crystal & space group & system & method & remark & result \\
\hline
CH$_2$OH adsorbed on Ru(0001) precovered with 1.3 cod per nm² & - & 1.59 nm² cell, cod: 1,5-cyclooctadiene & rev-vdW-DF2 & this method missed its lab check on clean surfaces; the clean surface's cell may differ in width & shift in adsorption energy vs. the clean surface (positive if weaker) 0.11 eV \\
(101)-oriented α-cristobalite SiO$_2$ with 4.9 single surface silanol groups per square nanometer & - & etch step (*O)3SiBr + HCl(g) → (*O)2SiBrCl + *OH (HCl breaking the Si-O back bond), 1.63 nm² surface cell & RPBE//r²SCAN+rVV10 & r2SCAN+rVV10 missed its lab check on barriers & forward barrier from the adsorbed state 1.89 eV \\
reaction Si3H8* → SiH3SiH2* + SiH3* on Si-terminated tetragonal MoSi2(112) precovered with 3.6 (Cp) per nm² & - & surface cell area 1.65 nm² & optB88-vdW//rev-vdW-DF2 & the same calculation in rev-vdW-DF2 missed its lab check on clean surfaces' barriers; the barrier may be too high, as the path starts above the reactants' lowest state; the layer rearranges into a higher form than its reference, and a lower one may exist; the search may have missed a lower arrangement of the layer; the clean surface's cell may differ in width & change in transition-state energy from the clean surface, with both energies relative to the gas 1.18 eV \\
amorphous phase of In-Ga-Zn-O with 2:1:3 cation stoichiometry & - & Zn atom (bonded to 4 O at 1.90 to 2.03 Å), pristine, quenched model 5 & LAK on r²SCAN geometries & such values missed their lab check; a learned potential made the glass & C_Q(⁶⁷Zn) 12.6 MHz \\
monoclinic HfO2 & P21/c & Lu on Hf's site next to Zr on Hf's site, charge +1, spin 1, about C1 symmetry, nucleus: O with 2 Hf at 2.04 to 2.09 Å and 1 Lu at 2.13 Å, 2.84 Å from the atom with the most spin & PBEsol on HSE06 geometries & - & ¹⁷O isotropic hyperfine coupling constant -3.46 MHz; anisotropic ¹⁷O hyperfine coupling constant b (A∥ = a + 2b) -4.98 MHz; ¹⁷O quadrupole coupling constant 1.55 MHz; spin density integrated over the atom's Voronoi cell 0.093 electrons \\
MgZnO$_2$ (Pmc21) with Hf replacing 12.5% of the Mg atoms, i.e. 2.6×10²¹ Hf atoms per cm³ & - & ordered alloy, neutral dopant supercell, cell not relaxed after doping (undoped r2SCAN lattice), m site, no spin-orbit & HSE06 on r²SCAN geometries & not checked against measurements & computed energy gap of the pure host crystal 3.845 eV \\
HCOOH* dissociation into HCO* and OH* on Rh(100) & - & - & rev-vdW-DF2 & this method missed its lab check & transition-state energy relative to the adsorbed reactant 0.28 eV; transition-state energy referenced to the vapor-phase reactant -0.50 eV \\
ordered Hf$_{0.5}$Zr$_{0.5}$O$_2$ & Pc, No. 7 & Au dopant on a Hf site, total magnetization (μB): 1 for q = -2, 0 for q = -3 & HISS & it has rearranged away from the named sites; the host also self-traps holes; such values missed their lab check & vertical emission energy for radiative hole capture at charge state -3 2.13 eV; vertical optical ionization energy, hole to the valence band, initial charge state -2 5.57 eV \\
initially bare InP(110), after adsorbing 2.7 Cl per nm² & - & 1.47 nm² cell & RPBE//r²SCAN+rVV10 & a rebuilt layer, which a real surface needn't reach; r2SCAN+rVV10 missed its lab check on level shifts & vacuum level offset between the modified and unmodified surfaces (modified minus unmodified), referenced to the bulk-like region of the slab 1.00 eV \\
zinc-blende cadmium telluride & F$\bar{4}$3m, No. 216 & Cr dopant on a Cd site & DD-RSH-CAM & may be too deep; this method missed its lab check on levels & FWHM at 300 K of the luminescence from hole capture by a centre of charge -1 0.22 eV \\
amorphous In-Zn oxide (In:Zn = 2:1) & - & O atom (bonded to 3 In and 1 Zn; 3.63 Å from the defect) at an O vacancy (charge 0; the missing O was bonded to 1 In and 2 Zn; nearest metals Zn at 1.7 Å, In at 1.8 Å, Zn at 2.4 Å, In at 3.5 Å and In at 3.5 Å) & DFT-r2SCAN & not checked against measurements; a learned potential made the glass; includes a lasting rearrangement of the glass; with the core hole its sign may differ & initial-state O 1s core-level shift (CLS) from the mean O binding energy in the defect-free film 0.41 eV; initial-state O 1s core-level shift (CLS) from the same atom's binding energy in the pristine structure 0.03 eV \\
otherwise H-covered Si(001)-2×1 & - & band of the antisymmetric stretch of H bonded to B and Si (mixed with the symmetric stretch of H bonded to B and Si; one mode per cell) at the reacting site after the step B2H6(g) → BH3* + BH3(g) (at the two atoms of one dimer (bare Si and bare Ge)), 2.4 nm² cell & r²SCAN+rVV10 & not checked against measurements; the product may have lower forms & IR band intensity per simulation cell (electric field along the surface normal) 3.4 km/mol \\
amorphous InGaZnO4 (cooled at 270 K/ps) & - & O atom (of a hydroxyl; neighbours In at 2.15 Å (which has 5 O), Zn at 2.30 Å (5 O), In at 2.42 Å (5 O); H at 0.974 Å; 0.97 Å from the defect) at interstitial H (charge +1; as a hydroxyl; nearest metals Zn at 2.6 Å, In at 2.6 Å, In at 2.7 Å, Zn at 2.9 Å and Ga at 3.2 Å) & DFT-r2SCAN & such values missed their lab check; a learned potential made the glass; includes a lasting rearrangement of the glass; the sign means little, as η is near 1 & ¹⁷O quadrupole coupling C_Q (eQV_zz/h) -5.62 MHz; quadrupolar asymmetry parameter η$_Q$ 0.98 \\
H_i defect in amorphous In-Ge oxide, cation ratio In:Ge = 5:1 & - & model 6 (155 atoms/cell) & DFT-r2SCAN & a learned potential made the glass; the activation energy is too high, to judge by measurements on In-Ga-Zn oxides & effective long-range hopping barrier with the deepest site as energy zero, charge +1 1.14 eV \\
H–Ge(100)(2×1) with one Ge–H bond per dimer atom & - & Si atom (in Cl3Si; bonded to 3 Cl, and to Ge of the surface) of the adsorbed product of the step Ge-H* + SiCl4 → Ge-SiCl3* + HCl, surface concentration Γ = 0.78 nm⁻² & HSE06 ΔSCF on r²SCAN+rVV10 geometries & not checked against measurements; the product may have lower forms & shift in Si 2p3/2 core ionisation energy relative to silicon attached to 4 Cl in SiCl$_4$ gas -3.24 eV \\
isolated Na adatom on Mo(110) & - & - & DFT-PBEsol & the same calculation in r2SCAN+rVV10 missed its lab check on metal adatoms & adatom adsorption energy, E$_{ads}$ = E(slab+atom) − E(slab) − E(atom) -2.176 eV \\